Compound & Symmetry & System & Method & Remark & Electron affinity [eV] \\
\hline
2H-lead iodide & No. 164 & two-dimensional crystal, 1-layer & RPBE & - & 3.54 \\
In4Te2SeS & No. 8 & two-dimensional crystal, N = 2 layers & DFT-LDA & doubtful & 4.64 \\
SnGeSTe(11-20) slab & No. 160 & 4.2-Å-thick slab & r2SCAN meta-GGA & - & 3.78 \\
Na2Li2TeSe(11-20) slab & No. 160 & 4.7-Å-thick slab & PBEsol+D3(BJ) & - & 2.02 \\
antifluorite lithium selenide(111) slab & - & 10.3-Å-thick slab & PBEsol+D3(BJ) & - & 0.92 \\
GeSc2SeTe3(100) slab & No. 44 & 8.7-Å-thick slab & HSE06 hybrid DFT & - & 3.87 \\
zinc-blende SiGe & F-43m & (110) surface, 15.7 Å film, hydrogen-capped & r2SCAN meta-GGA & - & 3.45 \\
brucite MgH2O2 & P-3m1 & sheet, 1 layer & r2SCAN+D4 & - & 0.76 \\